Computed values

DD-r2SCAN gives a titanium interstitial in monoclinic hafnia (μ_tot(q = +1) = 1 μB, μ_tot(q = 0) = 0 μB) (remark: the spin is unsure; such values missed their lab check) a vertical emission energy if radiative (electron capture at charge +1) of 0.21 eV and a vertical photoionization energy (electron release from charge 0) of 1.93 eV.